DFT results

## amorphous SiOₓ with x = 1.5 (modelled as Si44O66), reaction Si-Si + NH3 → Si-NH2 + H-Si of one molecule with one Si-Si bond, at one 2.42 Å bond picked for a low transition state, with the attacked Si bonded to 2 O and 2 Si, and the leaving Si to 2 O and 2 Si at angles of 102°, 111° and 117° to the bond, with the molecule beside it, before it reacts
r2SCAN+rVV10 results
remark: the glass is a bond-switching model
q_Bader(attacked Si): 2.14 e
AIM charge on the departing silicon atom: 1.61 e
Bader charge of the nitrogen from the molecule: -1.31 e
net Bader charge on the transferring H: 0.44 e

## amorphous In-Ga-Zn oxide (In:Ga:Zn = 1:3:6), O atom (bonded to 2 Ga and 1 Zn; 2.44 Å from the defect) at interstitial H (charge -1; as H on metal; nearest metals Ga at 1.7 Å, Zn at 1.8 Å, Ga at 2.2 Å, Ga at 2.6 Å and In at 3.5 Å)
DFT-r2SCAN results
remark: not checked against measurements; a learned potential made the glass; usually not the lowest form at this charge; without the cell's charged background, about 0.2 eV higher per unit of positive charge; with the core hole its sign may differ
initial-state O 1s core-level shift (CLS) from the mean O binding energy in the defect-free film: -0.48 eV
O 1s BE shift (initial state only, same atom, defective minus pristine): -0.41 eV

## bare NiSi(010), in the setting Pnma, whose b is the shortest axis, surface Ni atom (bonded to 4 Si, and to N of the adsorbate; level with the adsorbate-free surface's top heavy atom) beside adsorbed atomic N, coverage 0.89 per nm²
r2SCAN ΔSCF on r2SCAN+rVV10 geometries results
remark: its lab check passed, but had no case like this; the thin slab distorts; the surface is metastable, as it has a lower form
Ni 2p3/2 BE shift from the substrate signal: -1.02 eV
initial-state component of the Ni 2p3/2 binding energy shift with respect to the substrate line: -0.88 eV
final-state term of ΔEB(Ni 2p3/2) relative to the substrate peak: -0.14 eV

## 4H-polytype SiC(000-1) otherwise covered by H, reaction SiH3* → SiH2* + H* (decomposition of an adsorbed fragment; the group's H moves to a surface C atom that is two bonds from its site) at two neighbouring top atoms (C-SiH3 and bare C), slab model with a 0.98 nm² lateral cell
r2SCAN+rVV10 results
ZPE contribution to the activation energy: -0.10 eV
change in zero-point energy on reaction: 0.03 eV